In₂Ag₃Au₄, (001)-oriented film, slab thickness of about 8 Å, indexed in the ordered cell, Ag atoms nearest the surface replaced with Cu / DFT-LDA / electronic DOS in a window of about ±0.2 eV centered on the Fermi energy 0.288 states/eV per atom
Zn₂Zr₃Sc₂ (space group R3m, #160) / BEEF-vdW (remark: doubtful: the average over energy may be far from the value at the Fermi level itself, and can even change the other way) / electronic DOS in a window of about ±0.2 eV centered on the Fermi energy 0.633 states/eV per atom
V₂NbC₂ (space group R3̄m, #166), (112̄0) facet, 9.0 Å slab / r²SCAN / electronic DOS in a window of about ±0.2 eV centered on the Fermi energy 0.657 states/eV per atom
Ba2NiCu (space group R3m), (11-20) surface, 8.6 Å film / HSE / electronic DOS in a window of about ±0.2 eV centered on the Fermi energy 0.661 states/eV per atom
NiAgCu4Al2 (space group R3m), (11-20) surface, 4.1 Å film / r2SCAN+rVV10 (remark: doubtful) / electronic DOS in a window of about ±0.2 eV centered on the Fermi energy 0.356 states/eV per atom
Nb, (111) film, about 11 Å thick, with W for the outermost Nb / r²SCAN / electronic DOS in a window of about ±0.2 eV centered on the Fermi energy 1.163 states/eV per atom
AlNiLaMg (space group Cmc2₁, #36), (110) facet, 11.9 Å slab / r2SCAN-L / electronic DOS in a window of about ±0.2 eV centered on the Fermi energy 0.625 states/eV per atom
ZnCu₂Au (space group I4/mmm, #139) / rMS-RPBEl / electronic DOS in a window of about ±0.2 eV centered on the Fermi energy 0.285 states/eV per atom / avg. Fermi velocity v_F 11.58 10⁵ m/s
InZr₂N (space group R3̄m, #166), (112̄0) facet, 6.5 Å slab / HSE / electronic DOS in a window of about ±0.2 eV centered on the Fermi energy 0.433 states/eV per atom
Bi₅Ba (space group Immm, #71), (100) facet, 5.1 Å slab / r²SCAN (remark: doubtful) / electronic DOS in a window of about ±0.2 eV centered on the Fermi energy 0.338 states/eV per atom
AgRuScY (space group P4mm, #99), (110) facet, 9.3 Å slab / r²SCAN (remark: doubtful) / electronic DOS in a window of about ±0.2 eV centered on the Fermi energy 0.688 states/eV per atom
MgYRh (space group Pnma), (010) surface, 8.1 Å film / DFT-LDA (remark: doubtful) / electronic DOS in a window of about ±0.2 eV centered on the Fermi energy 0.577 states/eV per atom
Ga₂Au₈Sb (space group C2/m, #12), (110) facet, 11.2 Å slab / GGA-PBEsol (remark: doubtful) / electronic DOS in a window of about ±0.2 eV centered on the Fermi energy 0.312 states/eV per atom
Sc₂SiSe (space group Cmcm, #63), (110) facet, 7.6 Å slab / DFT-LDA / electronic DOS in a window of about ±0.2 eV centered on the Fermi energy 0.838 states/eV per atom
In₅Rh₂ (space group C2/m, #12), (001) facet, 14.3 Å slab / r²SCAN / electronic DOS in a window of about ±0.2 eV centered on the Fermi energy 0.438 states/eV per atom
SnIn₂Au₃, (010)-oriented film, thickness t ≈ 8 Å (ordered-cell indices) / GGA-PBEsol (remark: doubtful) / electronic DOS in a window of about ±0.2 eV centered on the Fermi energy 0.428 states/eV per atom
Ti₂Zr₂C₃N (space group R3̄m, #166), (112̄0) facet, 7.9 Å slab / GGA-PBEsol / electronic DOS in a window of about ±0.2 eV centered on the Fermi energy 0.301 states/eV per atom
tantalum hemicarbide (space group P3̄1m, #162), (101̄0) facet, 17.1 Å slab / r²SCAN / electronic DOS in a window of about ±0.2 eV centered on the Fermi energy 0.448 states/eV per atom
ScHf5C6, (010) film, about 10 Å thick ({110} on the underlying cubic axes), with Ti for the outermost Hf / HSE / electronic DOS in a window of about ±0.2 eV centered on the Fermi energy 0.309 states/eV per atom
TaCrC₂ (space group P4/mmm, #123), (110) facet, 10.8 Å slab / DFT-LDA / electronic DOS in a window of about ±0.2 eV centered on the Fermi energy 0.846 states/eV per atom / spin polarization near the Fermi level 12.76 % / highest spin moment of any atom 1.481 Bohr magnetons
V3Mo2Pd (space group P4/mmm), (110) surface, 8.7 Å film / SOGGA / electronic DOS in a window of about ±0.2 eV centered on the Fermi energy 1.063 states/eV per atom
Al₆Zn₃La₂ (space group P6̄2m, #189), (101̄0) facet, 20.1 Å slab / mBEEF / electronic DOS in a window of about ±0.2 eV centered on the Fermi energy 0.420 states/eV per atom
Sn₂Sc₆Si (space group P6̄2m, #189), (101̄0) facet, 19.9 Å slab / HSE / electronic DOS in a window of about ±0.2 eV centered on the Fermi energy 0.849 states/eV per atom
ZnNi₄, (110)-oriented film, thickness ≈ 12 Å, indexed as {210} in the underlying cubic cell, Pt substituted for the outermost Ni / GGA-PBEsol / electronic DOS in a window of about ±0.2 eV centered on the Fermi energy 1.306 states/eV per atom / spin polarization near the Fermi level -56.16 % / highest spin moment of any atom 0.499 Bohr magnetons